Simulation summary

- β-Si$_3$N$_4$, Al atom occupying a Si lattice site neighboring the N vacancy, charge 0, on the N site with 3 Si at 1.73 Å, atom: N with 2 Si at 1.69 to 1.70 Å and 1 Al at 1.81 Å, 1.8 Å from the defect: HSE06 ΔSCF on r²SCAN geometries (remark: such values missed their lab check) N 1s core-level shift relative to the same site in the perfect crystal -0.73 eV, N 1s binding energy minus its site-averaged value in the defect-free lattice -0.63 eV
- hydroxylated hexagonal La$_2$O$_3$(0001) (10.0 OH/nm²), N atom (in C4H12HfN2; bonded to 2 C and Hf; one of 2 alike) of the adsorbed product of the step O-H* + O-Hf(NMe2)3* → (O)2Hf(NMe2)2* + HNMe2 (earlier: Hf(NMe2)4 binds at O-H and loses NMe2 as HNMe2), surface coverage 0.83 nm⁻²: r²SCAN ΔSCF on r²SCAN+rVV10 geometries (remark: not checked against measurements; one of several forms of this termination; the surface is metastable, as it has a lower form; the product may have lower forms; a little less sure, as it converged slowly) N 1s BE shift from N attached to 2 C and one Hf in TDMAHf vapor -2.00 eV, final-state contribution to the N 1s binding energy shift relative to N bonded to 2 C and Hf in gas-phase Hf(NMe2)4 -0.69 eV
- surface-hydroxylated m-HfO$_2$(-111) (2.3 OH_t and 2.3 OH_br per nm²), N atom (bonded to 3 F, and to Hf of the surface) of intact adsorbed NF3, surface coverage 0.76 nm⁻²: r²SCAN ΔSCF on r²SCAN+rVV10 geometries (remark: not checked against measurements; at best metastable, as a reacted form is lower; less sure, as electrons probably drifted into a level that the hole pulls down) nitrogen 1s core-electron binding energy shift (ΔCEBE) from N bonded to 3 F in gaseous NF$_3$ -1.71 eV, N 1s final-state shift (screening part only) vs. N bonded to 3 F in NF$_3$(g) -2.51 eV
- surface of dried amorphous SiO$_2$, with exposed Si atoms under strain and 1.4 free OH per square nanometre, N atom (bonded to 2 H and N, and to Si of the surface) of intact adsorbed N2H4, surface coverage 0.69 nm⁻²: r²SCAN ΔSCF on r²SCAN+rVV10 geometries (remark: not checked against measurements; one small patch, and a learned potential made the glass; the surface is metastable, as it has a lower form) N 1s core-electron binding energy shift (ΔCEBE) relative to N bound to 2 H and N in an isolated N$_2$H$_4$ molecule 2.49 eV, initial-state N 1s CLS vs. N with 2 H and one N as nearest neighbors in N$_2$H$_4$ vapor 3.78 eV, final-state contribution to the N 1s core-level shift relative to N bonded to 2 H and N in gas-phase N$_2$H$_4$ -1.29 eV
- Si$_3$N$_4$/Si(001) interface, N atom (bonded to 3 Si at 1.75 to 1.79 Å; 2.9 Å from the defect's centre; 2.9 Å into the amorphous Si3N4 from the interface) at interstitial H (charge +1; 1.5 Å into the amorphous Si3N4 from the interface) in a stack: HSE06 ΔSCF (remark: atoms' shifts narrowly missed their lab check; one small model of the interface) N 1s binding energy shift relative to the average inside the defect-free amorphous Si$_3$N$_4$ 0.85 eV
- Ru(0001), with a full layer of H in fcc hollows, N atom (in NH3; bonded to 3 H, and to Ru of the surface) of reacted NH2 (turned into NH3 (with H from the slab, on Ru)), coverage 0.99 per nm²: r²SCAN ΔSCF on r²SCAN+rVV10 geometries (remark: not checked against measurements; other products may be lower) shift in N 1s core ionisation energy (binding energy plus adsorbate-free surface work function) relative to nitrogen attached to 3 H in NH$_3$ gas -0.54 eV, initial-state N 1s binding energy shift (vs. N bound to 3 H in gaseous NH$_3$, work function of the adsorbate-free surface added) 2.93 eV, screening contribution to the N 1s binding energy shift with respect to N bound to 3 H in gaseous NH$_3$, with the work function of the adsorbate-free surface added -3.47 eV
- bare RuAl(110), N atom (in C11H22HfN3; bonded to 2 C and Hf; one of 2 alike) of reacted HfCp(NMe2)3 (split into C11H22HfN3 (on Al and Ru) and H (on Ru)), coverage 1.00 per nm²: r²SCAN ΔSCF on r²SCAN+rVV10 geometries (remark: not checked against measurements; other products may be lower; the hole is probably overscreened in this small cell) N 1s XPS chemical shift vs. gas-phase Hf(C5H5)[N(CH3)2]3 (N bonded to 2 C and Hf) after adding the surface's pre-adsorption work function -0.42 eV, final-state (screening) part of the N 1s shift (relative to N bonded to 2 C and Hf in gaseous HfCp(NMe2)3, after adding the adsorbate-free surface's work function) -1.56 eV
- p(2×2) asymmetric-dimer reconstruction of clean Si(100), N atom (bonded to 2 C and Ta, and to Si of the surface; N-C 1.49 to 1.50 Å, N-Ta 2.18 Å, N-surface Si 2.00 Å) of intact adsorbed Ta(NMe2)5, surface coverage 0.85 nm⁻²: HSE06 ΔSCF on r²SCAN+rVV10 geometries (remark: not checked against measurements; partly dissociated, with a bond stretched by over 18%; at best metastable, as a reacted form is lower) core-level N 1s binding-energy shift (relative to N bonded to 2 C and Ta in gaseous Ta(NMe2)5, 1.45, 1.45 and 1.98 Å from its heavy neighbours) 2.20 eV
- wurtzite GaN [P63mc], interstitial Ru, charge +2, atom: N with 4 Ga at 1.98 to 2.06 Å and 1 Ru at 2.25 Å, 2.2 Å from the defect: r²SCAN ΔSCF (remark: such values missed their lab check) ΔE$_B$(N 1s) relative to the perfect crystal 1.14 eV, initial-state contribution to the N 1s core-level shift relative to the perfect crystal 1.41 eV, final-state term of the N 1s CLS (referenced to the defect-free bulk) -0.27 eV
- clean Rh(111) surface, N atom (bonded to H and 2 C, and to Rh of the surface) of intact adsorbed pyrrole, surface coverage 1.01 nm⁻²: r²SCAN ΔSCF on r²SCAN+rVV10 geometries (remark: not checked against measurements) core-level N 1s binding-energy shift (relative to N bonded to H and 2 C in gaseous pyrrole, after adding the adsorbate-free surface's work function) -0.83 eV, initial-state part of the N 1s shift (relative to N bonded to H and 2 C in gaseous pyrrole, after adding the adsorbate-free surface's work function) 2.25 eV, final-state (screening) part of the N 1s shift (relative to N bonded to H and 2 C in gaseous pyrrole, after adding the adsorbate-free surface's work function) -3.08 eV
- polar-oriented GaN with Si$_3$N$_4$ overlayers, N atom (bonded to 2 Si at 1.74 to 1.78 Å and 1 Ga at 1.83 Å; 3.0 Å from the defect's centre; 1.1 Å into the amorphous Si3N4 from the interface at the Ga face (0001) of GaN) at an N vacancy (charge +3; 1.4 Å into the GaN from the interface at the Ga face (0001) of GaN) in a stack: PBEsol ΔSCF on HSE06 geometries (remark: atoms' shifts narrowly missed their lab check; one small model of the interface) N 1s chemical shift relative to the same atom in the absence of the defect 1.32 eV, initial-state component of the N 1s CLS vs. the same atom in the defect-free cell 1.63 eV, final-state (screening) contribution to the N 1s binding energy shift relative to the same atom in the defect-free structure -0.31 eV
- (2×1)-reconstructed Si$_{0.5}$Ge$_{0.5}$(100) with each dimer atom capped by a single H, N atom (in C9H24HfN3; bonded to 2 C and Hf; one of 3 alike) of the adsorbed product of the step Si-H* + Hf(NEtMe)4 → Si-Hf(NEtMe)3* + HNEtMe, surface coverage 0.82 nm⁻²: PBEsol ΔSCF on r²SCAN+rVV10 geometries (remark: not checked against measurements; one random arrangement of the alloy; the product may have lower forms) change in N 1s binding energy from its value for N bonded to 2 C and one Hf in tetrakis(ethylmethylamido)hafnium(IV) vapour -0.08 eV
- Mo(110) with half a monolayer of O adsorbed at three-fold hollows in a (2×1) pattern, N atom (in H3N2; bonded to H and N, and to 2 Mo of the surface) of the adsorbed product of the step N2H4 → NHNH2* + H* (N2H4 dissociates at a bond to H), surface coverage 0.89 nm⁻²: r²SCAN ΔSCF on r²SCAN+rVV10 geometries (remark: not checked against measurements; the product may have lower forms) ΔBE(N 1s) vs. N bonded to 2 H and N in N$_2$H$_4$(g) after adding Φ of the adsorbate-free surface -1.67 eV, nitrogen 1s binding energy shift excluding final-state relaxation (measured from N with 2 H and one N as bonded neighbours in N$_2$H$_4$ vapour, aligned to the vacuum level by adding the adsorbate-free work function) 2.31 eV, N 1s final-state shift vs. N bonded to 2 H and one N in gas-phase N$_2$H$_4$ after addition of the adsorbate-free substrate's work function -3.98 eV
- bare (010) surface of NiSi (space group Pnma, b < a and b < c), N atom (bonded to O and Co, and to Si and Ni of the surface) of intact adsorbed Co(CO)3(NO), surface coverage 0.89 nm⁻²: RPBE ΔSCF on r²SCAN+rVV10 geometries (remark: not checked against measurements; the thin slab distorts; the surface is metastable, as it has a lower form; partly dissociated, with a bond stretched by over 18%; a bond of the surface opens) N 1s BE shift (adsorbate-free surface WF added, ref. N bound to O and Co in Co(CO)$_3$(NO) gas) -5.08 eV
- clean AlN(10-10) slab, N atom (bonded to 2 C and Si, and to Al of the surface) of intact adsorbed SiMe3(NMe2), surface coverage 1.08 nm⁻²: HSE06 ΔSCF on r²SCAN+rVV10 geometries (remark: not checked against measurements; at best metastable, as a reacted form is lower) ΔBE(N 1s) vs. N bonded to 2 C and 1 Si in Me3SiNMe2(g) 1.08 eV
- nitrided SiO$_2$ film on the Si(001) substrate, N atom (bonded to 3 Si at 1.75 to 1.78 Å; 3.4 Å from the defect's centre; 2.1 Å into the amorphous SiO2 from the interface) at a Si dangling bond (backed by three Si, a centre of the Pb family) (charge 0; spin moment 1 μB; 1.0 Å into the Si from the interface) in a stack: r²SCAN ΔSCF on HSE06 geometries (remark: atoms' shifts narrowly missed their lab check; one small model of the interface; the mean of any spin-split line) N 1s chemical shift relative to the same atom in the absence of the defect 0.00 eV
- SiO$_2$ over Si$_3$N$_4$, N atom (bonded to 4 Si at 1.74 to 2.02 Å; 2.4 Å from the defect's centre; 6.1 Å into the amorphous Si3N4 from the interface) at an N vacancy (charge -3; 4.6 Å into the amorphous Si3N4 from the interface) in a stack: r²SCAN ΔSCF on HSE06 geometries (remark: atoms' shifts narrowly missed their lab check; one small model of the interface; atoms move off their sites) N 1s binding energy shift relative to the average inside the defect-free amorphous Si$_3$N$_4$ -1.85 eV
- cubic BN, Ti atom occupying a B lattice site, charge +1, atom: N with 3 B at 1.55 Å and 1 Ti at 1.81 Å, 1.8 Å from the defect: HSE06 ΔSCF on r²SCAN geometries (remark: such values missed their lab check) ΔE$_B$(N 1s) relative to the perfect crystal 0.26 eV
- Si3N4 on the polar faces of Al0.25Ga0.75N, N atom (bonded to 3 Si at 1.65 to 1.76 Å; 3.0 Å from the defect's centre; 5.5 Å into the amorphous Si3N4 from the interface at the metal face (0001) of Al0.25Ga0.75N) at an N vacancy (charge +1; 3.4 Å into the amorphous Si3N4 from the interface at the metal face (0001) of Al0.25Ga0.75N) in a stack: r²SCAN ΔSCF on HSE06 geometries (remark: atoms' shifts narrowly missed their lab check; one small model of the interface) N 1s chemical shift relative to the same atom in the absence of the defect 0.06 eV